First-principles data

r2SCAN predicts that ordered In1.5Al0.5P in Ibam has a density ρ of 5.037 g/cc, an average nearest-neighbor distance of 2.552 Å, a lattice parameter a of 6.711 Å, a lattice constant b of 11.77 Å, a unit cell dimension c of 7.238 Å and an average distance from the In site to its first coordination shell of 3.173 Å.

r2SCAN gives ordered Cd0.75Zn0.25S in P-4m2 a density ρ of 4.627 g/cc, an average nearest-neighbor distance of 2.473 Å, a lattice parameter a of 4.049 Å, a unit cell dimension c of 11.62 Å and an average S-site bond length (4 nearest neighbors) of 2.494 Å.

r2SCAN predicts that CsNaZnS2 in I-4m2 has a density ρ of 3.682 g/cc, an average nearest-neighbor distance of 2.768 Å, a lattice parameter a of 4.259 Å, a unit cell dimension c of 14.19 Å and an average Zn-site bond length (4 nearest neighbors) of 2.530 Å.

r2SCAN gives Co2Ni4In2BC in I4/mmm a density ρ of 8.764 g/cc, an average nearest-neighbor distance of 2.066 Å, a lattice parameter a of 5.470 Å, a unit cell dimension c of 7.665 Å and an average Co-site bond length (2 nearest neighbors) of 1.916 Å.